First-principles data

Q: What does r²SCAN with HSE06 band edges give for a Mg vacancy (V<sub>Mg</sub>) in ilmenite magnesium metastannate?
A: The transition level above valence band (-1/-2) is 2.14 eV and the transition level below conduction band (-1/-2) is 2.38 eV.